We ran transition-state theory on RPBE with r2SCAN+rVV10's prefactor on one adsorbed Os atom on an Cu(100) substrate (remark: the same calculation in r2SCAN+rVV10 missed its lab check on barriers) and found that its adatom hop rate per path along the easy diffusion direction at 25 °C is 3.8e-05 s⁻¹, its adatom hop rate per path along the easy diffusion direction at 100 °C is 0.096 s⁻¹, its adatom hop rate per path along the easy diffusion direction at 250 °C is 730 s⁻¹ and its adatom hop rate per path along the easy diffusion direction at 400 °C is 100000 s⁻¹.
We ran rev-vdW-DF2 on a single Na adatom on Ru(0001), with a full layer of H in fcc hollows (remark: the same calculation in r2SCAN+rVV10 missed its lab check on barriers) and found that its minimum activation energy for surface diffusion by hopping is 0.102 eV.
When SiClCH2CHCH2* → CH2CHCH2* + SiCl* on the Ni/Si-terminated NiSi(010) surface (b < a < c) is calculated with harmonic transition-state theory on rev-vdW-DF2 (remark: this method missed its lab check on barriers), the log10 of the forward rate constant in s⁻¹ at 200 °C is 2.9, the log10 of the forward rate constant in s⁻¹ at 300 °C is 4.7, the log10 of the forward rate constant in s⁻¹ at 400 °C is 5.9 and the log10 of the reverse reaction rate per site in s⁻¹ at unit coverages and 300 °C is 4.0.
We ran DFT-r2SCAN on an O atom (bonded to 2 In, 1 Ga and 1 Zn; 3.43 Å from the defect) at an O vacancy (charge +2; the missing O was bonded to 4 In; nearest metals In at 2.3 Å, In at 2.4 Å, In at 2.5 Å, In at 2.6 Å and Ga at 3.5 Å) in In-Ga-Zn oxide (amorphous, 3:1:2 metal atomic ratio) (remark: such values missed their lab check; a learned potential made the glass) and found that its ¹⁷O quadrupolar coupling constant C_Q is 2.47 MHz and its EFG asymmetry parameter η is 0.59.
We ran TASK on defect complex of an oxygen vacancy and an added nitrogen atom near the a-Al2O3/a-InGaZnO4 heterointerface (5.1 Å deep in a-Al2O3, measured from interface 2) (remark: one site in one model; shallow levels aren't counted; the defect moves or rebonds away from this site; a nearby site is lower; a lower state of another sort isn't counted; includes a wider rearrangement of the stack; a more oxidized form may be more stable) and found that its q(EF = E_VBM), a-InGaZnO4 is 5 e.
We ran DFT-r2SCAN on a Ga atom (bonded to 4 O at 1.84 to 1.88 Å) (the higher in coupling of 2 such) in amorphous ternary oxide containing indium and gallium in a mole ratio of 1 to 5 (quenched sample no. 6, free of defects) (remark: such values missed their lab check; a learned potential made the glass) and found that its C_Q(⁷¹Ga) is 19.3 MHz and its EFG asymmetry parameter η is 0.44.
When NiAl (Pm-3m) (in tension along [221], other stresses relaxed) is calculated with RPBE (remark: the same calculation in r2SCAN missed its lab check; in r2SCAN an instability sets in before the peak), the ideal strength in tension (first peak of the true stress vs. strain curve) is 19.6 GPa.
When an O atom (bonded to 1 In and 2 Ga; 3.98 Å from the defect) at an O vacancy holding two H (charge +2; as one H on metal and a hydroxyl; the missing O was bonded to 3 In and 1 Ga; nearest metals In at 2.0 Å, In at 2.2 Å, Ga at 2.4 Å, In at 2.8 Å and In at 3.8 Å) in amorphous In-Ga oxide (In:Ga = 1:1) is calculated with DFT-r2SCAN (remark: such values missed their lab check; a learned potential made the glass), the ¹⁷O quadrupolar coupling constant C_Q is 5.76 MHz and the EFG asymmetry parameter η is 0.20.
When interstitial iridium in tantalum nitride (Ta5N6) (P63/mcm) is calculated with DFT-r2SCAN (remark: not checked against measurements; the ideal crystal is unstable in this method), the solution energy of Ir relative to bulk Ir is 5.40 eV.
We ran HSE06-D3(BJ)//r2SCAN+rVV10 on the etch step (*Ge)(*GeH)(*Si)Si(OH) + HF(g) + H2O(g) → (*Ge)(*Si)SiF(OH) + *GeH2 + H2O(g) (HF breaking the Si-Ge dimer bond, with H2O as the proton's relay) on Si0.5Ge0.5(100) with each Si–Ge dimer capped by OH at Si and H at Ge, alternating sides along the row (central Si, starting bonds to O/Si/Ge/Ge = 1.66/2.36/2.40/2.46 Å, dissociation of the 2.46 Å bond, 1.22 nm² per cell) (remark: not checked against measurements; one random arrangement of the alloy) and found that its energy of co-adsorption of both molecules prior to reaction (exothermic negative) is -1.22 eV and its reaction energy from separated reactants to separated products is -1.36 eV.
We ran r2SCAN molecular dynamics on the recoil ejection of Cl from the surface of pristine Al(111) after an uptake of 10.9 Cl atoms nm⁻² (outward normal impulse on an outermost chlorine atom bound to 1 surface aluminum atom, recoil energy 6.867 eV, one trajectory in a 0.83 nm² simulation cell at 0 K) and found that its upward displacement of the Cl atom at 8.89 fs is 0.53 Å, its upward displacement of the Cl atom at 19.15 fs is 1.06 Å, its upward displacement of the Cl atom at 29.11 fs is 1.50 Å, its upward displacement of the Cl atom at 43.26 fs is 2.03 Å, its upward displacement of the Cl atom at 60.02 fs is 2.55 Å and its upward displacement of the Cl atom at 79.07 fs is 3.08 Å.
When Br atom transfer from adsorbed SiBrCl to the Si-terminated Mo5Si3(110) surface, leaving SiCl* is calculated with harmonic transition-state theory on r2SCAN+rVV10//rev-vdW-DF2 (remark: the same calculation in rev-vdW-DF2 missed its lab check on barriers), the log10 of the forward rate constant in s⁻¹ at 200 °C is 5.9, the log10 of the forward rate constant in s⁻¹ at 300 °C is 7.1, the log10 of the forward rate constant in s⁻¹ at 400 °C is 7.9 and the log10 of the reverse reaction rate per site in s⁻¹ at unit coverages and 300 °C is 2.7.
We ran RPBE on B at the Σ13 (431)[-111] symmetric tilt grain boundary in bcc W (one solute atom per 1.02 nm²) (remark: only its sign in r2SCAN was checked against measurements) and found that its Rice-Wang strengthening energy per solute atom (positive = strengthening, negative = embrittling), solute left at its as-cleaved site is 0.65 eV.
We ran DFT-HSE06 on substitutional N on an O site near the amorphous Al2O3/amorphous In3GaZn2O8 interface (2.4 Å from interface 1 in a-In3GaZn2O8, coordinated by 2 Ga and 1 Zn) (remark: one site in one model; this method missed its lab check) and found that its Fermi contact coupling of 14N at the atom carrying the most spin, charge state 0 is 33.0 MHz.
We ran ωB97X-D3(BJ) on the saddle point for the gas-phase Hf(CH3O)4 + O → Hf(CH3O)3(HCHO) + OH abstraction reaction (on the triplet surface) and found that its C···H separation in the bond undergoing cleavage is 1.16 Å, its Mayer bond order of the breaking C–H bond is 0.82, its length of the forming O–H bond is 1.66 Å and its Mayer bond order (MBO) of the O–H bond being formed is 0.16.
We ran r2SCAN with a full core hole on an O atom (neighbours Zn at 1.96 Å (which has 4 O), In at 2.09 Å (4 O), In at 2.14 Å (6 O), Zn at 2.22 Å (5 O)) in amorphous ternary oxide containing indium and zinc in a mole ratio of 1 to 1 (quenched, defect-free, sample ID 5, 1 eV broadening applied, energy calibrant: measured ZnO peak) (remark: not checked against measurements; a learned potential made the glass) and found that its O K-edge absorption intensity at the top of peak 1 of 3 (as a cross section) is 0.93 Mb, its X-ray absorption cross-section σ at the 2nd of 3 O K-edge peaks is 0.93 Mb and its absolute height of the 3rd of 3 oxygen K-edge absorption peaks is 0.34 Mb.
When the etch step *IrCl2 + *Cl → IrCl3(g) (the Ir is an adatom, and takes Cl from the terrace) on Cl-covered Ir(111) (1.0 Cl atoms per nm² on the terrace) (in-plane supercell area: 1.02 nm2) is calculated with rev-vdW-DF2//r2SCAN+rVV10 (remark: not checked against measurements; a lower path may exist; a structure isn't fully relaxed; other bonds change too), the activation energy Ea is 0.36 eV.
We ran r2SCAN on PBEsol geometries on antisite mixing between the sublattices of Al-Zr compound Al3Zr (Pm-3m) (S_LRO = 0.00, versus 1 for the ordered crystal and 0 for random site occupancy) (remark: the lattice partly rebuilt itself on relaxing; a cell changed shape, which a film might not allow) and found that its approximate relative contribution of zirconium to the PDOS at EF is 73 % and its approximate relative contribution of aluminum to the PDOS at EF is 27 %.
We ran HISS on Hf on Si's site next to interstitial Na in α-quartz SiO2 (P3221) (net spin 0 μB at charge +1 and 1 μB at charge 0) (remark: one charge is never the lowest (negative U); the carrier changes its orbital on the way; from an extrapolated curve; such barriers missed their lab check, and real ones can be far lower) and found that its classical e⁻ capture barrier (CCD curve crossing, q_initial = +1) is 0.03 eV and its Marcus-theory energy barrier to electron capture, initial charge +1 is 0.03 eV.
We ran DFT-r2SCAN on fluorine interstitial at the Ga-core 90-degree Shockley partial in gallium antimonide (GaSb) (F-43m) (Burgers vector 1/6⟨112⟩, line along ⟨110⟩, glide plane (111), core structure: glide set, with the double-period reconstruction, one defect per 17.3 Å of line) and found that its nearest-neighbour distance of F in the bulk, charge state -1 is 2.02 Å and its net charge on the fluorine atom from Löwdin population analysis, for the bulk defect with total charge -1 is -0.56 e.
We ran rev-vdW-DF2 on SiH2I adsorbed on Si-terminated IrSi(011) (axes b < a < c) precovered with 7.6 Si per nm² (1.57 nm² cell) (remark: this method missed its lab check on clean surfaces) and found that its formation energy (gas-phase references: SiH4, HI, H2) is -1.59 eV.
We ran RPBE on B transport along the symmetric Σ13 (431)[-111] tilt grain boundary in bcc Mo (remark: the same calculation in r2SCAN missed its lab check) and found that its interstitial B migration energy along [-111] is 0.80 eV and its interstitial B migration energy along [2-57] is 2.47 eV.
We ran HISS on an Al dangling bond (backed by three N) with Ge in place of the Al near the interface of Si3N4 on the polar faces of Al0.25Ga0.75N (0.7 Å into the Al0.25Ga0.75N from interface 1, the metal face, (0001), of Al0.25Ga0.75N against Si3N4) (remark: one site in one model; the defect moves or rebonds away from this site; the same calculation in HSE06 missed its lab check) and found that its trap energy ET − EV for the +2/+1 transition, with respect to the Al0.25Ga0.75N valence band is 1.74 eV.
When the V_N–B complex in titanium aluminum nitride (TiAlN2) (I41/amd) (boron with 3 Ti and 3 Al in its coordination shell) is calculated with PBEsol on rescaled r2SCAN geometries (remark: not checked against measurements), the interstitial B–vacancy binding energy without zero-point correction (positive = attractive) is 5.07 eV and the Eb(B–vacancy) for interstitial B (positive = bound, incl. r²SCAN ZPE) is 5.08 eV.